| Compound | System | Theory | Remark | V_bi at D = 0 (top electron barrier minus bottom) [V] |
|---|---|---|---|---|
| W/o-Hf0.5Zr0.5O2/W stack in short circuit ((001)-oriented Pca2_1 film, (110)-oriented metal) | 8 cation planes thick, ordered alloy, bcc W strained to fit the film, abrupt single-domain model, polarization counted from cubic fluorite, with W in place of all the outermost cations and 1 O added for each outermost cation at its top interface | LDA on r2SCAN+rVV10 geometries | not checked against measurements; such voltages were far off in lab checks, mostly with the wrong sign | 0.07 |
| Mo/o-Hf0.5Zr0.5O2/Mo stack in short circuit ((001)-oriented Pca2_1 film, (110)-oriented metal) | 8 cation planes thick, ordered alloy, bcc Mo strained to fit the film, abrupt single-domain model, polarization counted from cubic fluorite, with 1/6 O added for each outermost cation at its top interface | LDA on r2SCAN+rVV10 geometries | not checked against measurements; such voltages were far off in lab checks, mostly with the wrong sign | -0.08 |
| short-circuited TiN(111)/wz-Al0.67Sc0.33N(0001)/TiN(111) heterostructure with each electrode terminated by its Ti plane | 8 cation planes thick, ordered alloy with zigzag chains of the rarer cation, rock-salt TiN strained to fit the film, abrupt single-domain model, with 1/3 N removed for each outermost cation at its top interface | PBEsol on r2SCAN+rVV10 geometries | not checked against measurements; the electrode is strained by up to 5.6%; a band edge may be pinned at the Fermi level; such voltages were far off in lab checks, mostly with the wrong sign | -0.64 |
| Ru/o-Hf0.5Zr0.5O2/Ru stack in short circuit ((111)-oriented Pca2_1 film, (0001)-oriented metal) | 6 cation planes thick, ordered alloy, hcp Ru strained to fit the film, abrupt single-domain model, polarization counted from cubic fluorite, with Si in place of all the outermost cations at its top interface | LDA on r2SCAN+rVV10 geometries | not checked against measurements; such voltages were far off in lab checks, mostly with the wrong sign | 0.04 |
| a shorted capacitor of wurtzite Al0.67Sc0.33N (0001) between Al(111) electrodes | 8 cation planes thick, ordered alloy with zigzag chains of the rarer cation, fcc Al strained to fit the film, abrupt single-domain model, with 1 N added for each outermost cation at its top interface | TASK on r2SCAN+rVV10 geometries | not checked against measurements; an electrode reconstructed; a band edge is near the Fermi level in r2SCAN+rVV10, so carriers may spill into the film; such voltages were far off in lab checks, mostly with the wrong sign | -0.05 |
| TiN/o-Hf0.5Zr0.5O2/TiN stack in short circuit ((001)-oriented Pca2_1 film, Ti-terminated (111) electrodes) | 8 cation planes thick, ordered alloy, rock-salt TiN strained to fit the film, abrupt single-domain model, polarization counted from cubic fluorite, with 1 O removed for each outermost cation at its top interface | TASK on r2SCAN+rVV10 geometries | not checked against measurements; a band edge is near the Fermi level in r2SCAN+rVV10, so carriers may spill into the film; such voltages were far off in lab checks, mostly with the wrong sign | -0.18 |
| wurtzite Al0.67Sc0.33N(0001) capacitor with short-circuited Pt(111) electrodes | 8 cation planes thick, ordered alloy with zigzag chains of the rarer cation, fcc Pt strained to fit the film, abrupt single-domain model, with 1/3 N added for each outermost cation at its top interface | RPBE on r2SCAN+rVV10 geometries | not checked against measurements; such voltages were far off in lab checks, mostly with the wrong sign | 0.22 |